Formula	Symmetry	Case	Method	Remark	Result	experiment
cubic KHgBr<sub>3</sub> (potassium mercury bromide)	Pm-3m, cubic	-	PET-OMAD-S (machine-learned potential)	-	Hill shear modulus 8.01 GPa; Young's modulus (Voigt–Reuss–Hill average) 21.87 GPa; elastic constant C<sub>11</sub> 43.10 GPa; elastic constant C<sub>12</sub> 19.05 GPa; elastic constant C<sub>44</sub> 6.07 GPa; VRH Poisson's ratio 0.365	-
tetragonal Ag2 Cu1 N1 Te4	I-4, tetragonal	-	r2SCAN meta-GGA	-	DOS within ~0.4 eV of E<sub>F</sub> 0.431 states/eV per atom	-
triclinic KGaBr<sub>6</sub> (potassium gallium bromide)	P1, triclinic	-	r2SCAN meta-GGA	doubtful: the k-points may have missed a band edge, or a crossing of bands	average electron effective mass 2.36 mₑ	-
NaIn3P2Te2	P-4m2	-	N12	-	enthalpy of formation -0.30 eV atom⁻¹	-
Fe3CoPd2Ni6	P4mm	+1.5% biaxial strain in the (110) plane, other dimensions held	HSEsol	-	DOS within ~0.4 eV of E<sub>F</sub> 0.287 states/eV per atom; spin polarisation of the electronic states near the Fermi level -26.63 %; maximum atom-resolved spin moment 3.584 μ_B	-
orthorhombic Sr-Ir-Rh-Zn compound Sr<sub>2</sub>IrRhZn<sub>4</sub>	Amm2, orthorhombic	+3.38% [001]/[100] shear strain	HSE06 hybrid DFT	-	calculated band gap 0.00 eV	-
monoclinic V-Fe-Co compound V<sub>2</sub>FeCo<sub>3</sub>	C2, monoclinic	under biaxial strain of +1.5% in the (001) plane	GGA-PBEsol	-	volume per atom 11.2 A^3/atom	-
monoclinic cadmium aluminate	P2<sub>1</sub>/m, monoclinic	-	HSE06 hybrid DFT	-	calculated band gap 4.24 eV	-
moganite (silicon dioxide)	-	-	r2SCAN meta-GGA	-	average electron effective mass 0.50 mₑ	SiO2 (amorphous): electron mass = 0.5 m_e (film, tunnelling effective mass, thermally grown thin oxide, Fowler-Nordheim tunnelling)
La2Ni4InSi3	P-4m2	-4.5% uniaxial strain along [100]	r2SCAN meta-GGA	-	calculated band gap 0.00 eV	-
Ca5PdCd4	P4/mmm	-	PET-OMAD-S (machine-learned potential)	without LO-TO splitting	ω<sub>max</sub>(Γ) 214 cm^-1	-
tetragonal Cl5 Nb1 Rb2 Se1	I4mm, tetragonal	-	GGA-PBEsol	-	lowest photon energy hν with α ≥ 10 μm⁻¹ 2.117 eV; reflectance R at λ = 589 nm 24.07 %; index of refraction at 589 nm 2.845; Im(ñ) at 589 nm 0.452; index of refraction at 193 nm 1.805; Im(ñ) at 193 nm 0.602	-